Calculated properties

At the DFT-r2SCAN level, an O atom (bonded to 1 In and 2 Ga; 2.26 Å from the defect) at an O vacancy (charge 0; the missing O was bonded to 3 Ga; nearest metals Ga at 1.4 Å, Ga at 1.8 Å, Ga at 2.2 Å, Ga at 3.4 Å and Ga at 3.4 Å) in non-crystalline In-Ga oxide of metal composition In:Ga = 1:5 (remark: not checked against measurements; a learned potential made the glass; with the core hole its sign may differ) shows an initial-state O 1s binding-energy shift (relative to its element's mean in the defect-free film) of 0.21 eV and an initial-state O 1s binding-energy shift (relative to the same atom without the defect) of 0.48 eV. At the DFT-PBEsol level, the band of the C-C stretch of CH3 bonded to C (mixed with the rock of CH3 bonded to C; the 2nd highest in wavenumber of 3 such; 2 modes per cell) at the reacting site after the step N-H* + Mo(NtBu)2(NMe2)2 → N-Mo(NtBu)2(NMe2)* + HNMe2 on β-Si$_{3}$N$_{4}$(0001) covered with NH$_{2}$ (6.0 nm⁻²) and NH (6.0 nm⁻²) (cell area 1.5 nm²) (remark: not checked against measurements; the product may have lower forms) shows an infrared intensity (per cell, field normal to the surface) of 3.8 km/mol. At the DFT-r2SCAN level, oxygen vacancy (V_O) in the vicinity of the Al$_{2}$SiO$_{5}$/GaN(0001) interface (2.5 Å into the amorphous Al2SiO5 from interface 2, the N face, (000-1), of GaN against Al2SiO5, at a site bonded to 1 Al + 1 Si, Fermi level at the VBM of GaN, against O2 molecules) (remark: one site in one model; a nearby site is lower; a lower state of another sort isn't counted; not converged with the cell's size; a lower structure may be missing; not checked against measurements) shows a formation energy (charge +2) of 2.03 eV. According to DFT-r2SCAN, vacancy-assisted Sc migration in intermetallic Ru$_{2}$Al$_{3}$ [I4/mmm, #139] (occupying the Al lattice site, associated with a missing Al atom) (remark: this method missed its lab check; an upper bound) has an activation energy of diffusion at a fixed vacancy concentration of 1.23 eV. At the rev-vdW-DF2//r2SCAN+rVV10 level, the reaction GeH3* → GeH2* + H* (decomposition of an adsorbed fragment; the group's H moves to a surface Si atom that is two bonds from its site, and its Ge atom bonds to a surface Si atom that is bonded to its site) at two neighbouring rebonded atoms at a step's foot (Si-GeH3 and Si-H) on 2×1-reconstructed Si(001) with rebonded SB steps and no spectator adsorbates (4.73 nm² surface cell) (remark: r2SCAN+rVV10 missed its lab check on barriers; a bare dimer is flat rather than buckled in some state; a spin crossing wasn't calculated; its electronic state is in doubt; the steps were kept buckled, though a level form with spins is lower in some methods) shows an activation barrier of 0.53 eV and a reverse barrier of 1.17 eV. At the LDA on r2SCAN+rVV10 geometries level, a free-standing (001) film of 6 cation layers cut from polar orthorhombic (Pca21) ZrO2 (polar axis c, 1×2 cell, with 2 × (OH⁻ added on the positive face and H⁺ added on the negative face), doped with 2 Y for Zr and 1 O vacancy per 53 Å² cell, dopants in the outermost cation layer at the polarization's positive face) (remark: the same calculation in r2SCAN+rVV10 missed its lab check; includes a lasting rearrangement of the host; the doped film is only metastable with the dopants in the middle; includes a rearrangement of a face with the dopants in the middle) shows a segregation energy from the film's middle (negative if favorable) of -0.088 eV per Y. At the HSE06 at r2SCAN's lattice level, Be on Ga's site next to Ge on Ga's site in beta-Ga2O3 [C2/m] (charge +1, at a 4-fold site of Ga, C1 symmetry) shows a mean distance from Be to 2 O neighbours (for the defect's Be) of 1.622 Å. At the binary-encounter-Bethe (BEB) theory on G0W0 levels//ωB97X-D3(BJ) level, gaseous GaF(OH)2 (name: fluorodihydroxogallium) (remark: not checked against measurements) shows an electron energy at the peak of the ionization cross section of 104 eV. According to r2SCAN+rVV10, Sn_3 cluster supported on a MoTe$_{2}$ monolayer (lowest total energy among the structures sampled, no cluster-surface reaction) (remark: this method missed its lab check) has a binding energy per atom against isolated adatoms (positive if bound) of 1.15 eV, an energy to detach one atom as an isolated adatom of 1.89 eV and a binding energy per atom against free atoms (positive if bound) of 2.35 eV. At the DD-RSH-CAM level, the As$_\text{O}$ defect in cassiterite (tin dioxide) (remark: the carriers may be the host's own; a charge may not be stable; this method missed its lab check) shows a highest stable charge of 7 e. According to r2SCAN on HSE06 geometries, La on Hf's site next to Sc on Hf's site in monoclinic HfO2 [P21/c] (charge -1, spin 1/2, about C1 symmetry, nucleus: Sc with 7 O at 2.03 to 2.63 Å, part of the defect, 2.04 Å from the atom with the most spin) (remark: transition-metal guests' couplings missed their lab check; this charge is never the stable one) has an isotropic ⁴⁵Sc hyperfine coupling a of -12.2 MHz and an axial ⁴⁵Sc hyperfine coupling b (A∥ = a + 2b) of 0.85 MHz. At the LAK on r2SCAN geometries level, an O atom (bonded to 1 Ga and 3 Zn; 2.75 Å from the defect) at an O vacancy holding one H (charge -1; as H on metal; the missing O was bonded to 4 Zn; nearest metals Zn at 1.8 Å, Zn at 1.8 Å, Zn at 2.0 Å, Zn at 2.2 Å and Ga at 3.1 Å) in amorphous Ga-Zn oxide (Ga:Zn = 1:2) (remark: such values missed their lab check; a learned potential made the glass; it may ionize in a larger cell; metals trap two of the electrons, and in HSE06 such forms are almost never as stable as charge +1) shows a quadrupole coupling C_Q of ¹⁷O of -2.83 MHz. At the r2SCAN+rVV10 level, single Ta atom on free-standing monolayer 1H-MoTe$_{2}$ with one Te of the top layer substituted by O (deposited from above, final relaxed position) (remark: this method missed its lab check) shows a height above the sheet's mid-plane of 0.05 Å. According to DD-r2SCAN, the Ca$_\text{La}$–F$_\text{O}$ center in rhombohedral lanthanum aluminate [R-3c, #167] (energetically preferred configuration in each charge state) (remark: rough, as the host's stress is far from linear; depends on the cell's size; not checked against measurements) has a lowest principal value of the elastic dipole (positive if it expands the crystal) (charge 0) of -8.6 eV, a middle principal value of the elastic dipole (positive if it expands the crystal) (charge 0) of -7.2 eV and a highest principal value of the elastic dipole (positive if it expands the crystal) (charge 0) of 9.1 eV. According to transition-state theory on r2SCAN+rVV10, the reaction RuO4 → RuO3* + O* (dissociative adsorption) on unpassivated Rh(111) surface (0.99 nm² surface cell) (remark: this method missed its lab check on barriers; a barrierless path may exist; r2SCAN+rVV10's magnetism here may be an artefact) has a log10 of the rate constant of crossing the barrier in s⁻¹ (from the adsorbed state, 100 °C) of 4.7, a log10 of the rate constant of crossing the barrier in s⁻¹ (from the adsorbed state, 200 °C) of 6.4, a log10 of the rate constant of crossing the barrier in s⁻¹ (from the adsorbed state, 300 °C) of 7.5 and a log10 of the rate constant of crossing the barrier in s⁻¹ (from the adsorbed state, 400 °C) of 8.3. At the DFT-PBEsol level, structurally amorphous Mo$_{45}$Si$_{30}$O$_{25}$ (generated by melt quenching) (remark: its elements have begun to separate, so it may depend on the cell's size; a learned potential made the glass) shows a shortest distance from O to the nearest O of 2.27 Å, a shortest distance from O to the nearest Si of 1.57 Å, a shortest distance from O to the nearest Mo of 1.95 Å, a shortest distance from Si to the nearest Si of 2.29 Å, a shortest distance from Si to the nearest Mo of 2.36 Å and a shortest distance from Mo to the nearest Mo of 2.32 Å.